Sr4SSe3 (space group Pmmm)
functional: r²SCAN
enthalpy of formation: -2.40 eV/atom

HgPdAu6 intermetallic (space group I4/mmm, No. 139)
functional: BLYP
enthalpy of formation: -0.07 eV/atom

NaCuHgSnS4 (space group I-4, No. 82)
functional: r2SCAN+SOC
enthalpy of formation: -0.59 eV/atom

VSn2S2Se4 (space group P3m1)
functional: rVV10
enthalpy of formation: -0.43 eV/atom